Computed values

| Formula | Symmetry | Functional | Result |
|---|---|---|---|
| La3NiAl5 | P-62m | r2SCAN meta-GGA | mean Bader basin volume (La) 23.7 Å³; mean Bader basin volume (Ni) 21.6 Å³; mean Bader basin volume (Al) 22.7 Å³ |
| PtRhFeW | I-4m2 | r2SCAN meta-GGA | log moment slope with log volume 0.99; hydrostatic bulk modulus 271 GPa |